Task: estimate the r²SCAN+rVV10 result for a C atom (bonded to 3 H and N; C-N 1.47 Å; one of 4 alike) of intact adsorbed Sn(NMe2)4 on bare Al(111) (coverage 0.91 per nm²) (remark: partly dissociated, with a bond stretched by over 18%; at best metastable, as a reacted form is lower).
Answer: shortest bond length C-H 1.09 Å, longest bond length C-H 1.10 Å and height above the adsorbate-free surface's top heavy atom 3.2 Å

Q: What does binary-encounter-Bethe (BEB) theory on G0W0 levels//ωB97X-D3(BJ) give for gaseous RuF(CO)4 (name: tetracarbonylfluororuthenium) (remark: not checked against measurements)?
A: The electron-impact ionization rate coefficient (Maxwellian electrons, kT = 2 eV) is 4e-16 m³/s, the electron-impact ionization rate coefficient (Maxwellian electrons, kT = 3 eV) is 2.9e-15 m³/s, the electron-impact ionization rate coefficient (Maxwellian electrons, kT = 5 eV) is 1.9e-14 m³/s and the electron-impact ionization rate coefficient (Maxwellian electrons, kT = 10 eV) is 1.1e-13 m³/s.

Task: estimate the rev-vdW-DF2//r²SCAN+rVV10 result for the reaction NH2(surface) + 1/2 Cl2(g) → Cl(surface) + 1/2 N2(g) + H2(g) on Cl-for-NH2 exchanged GaN(10-10) at 6.1 per nm², with one NH2 on each top Ga and one H on each top N before the exchange (periodic surface cell, 0.99 nm² in area) (remark: not checked against measurements).
Answer: mean reaction energy (from zero up to this coverage) -0.87 eV

Task: estimate the r²SCAN+rVV10//rev-vdW-DF2 result for WOCl3 adsorbed on Si-terminated tetragonal WSi2(112) precovered with 12.1 O per nm² (1.24 nm² cell) (remark: the same calculation in rev-vdW-DF2 missed its lab check on clean surfaces; the surface itself rearranges; the layer rearranges into a higher form than its reference, and a lower one may exist; an adsorbed state may be short-lived; may include a further rebuilding of the surface).
Answer: adsorption energy (negative if bound) -1.18 eV and change in adsorption energy from the clean surface (positive if weaker) 2.12 eV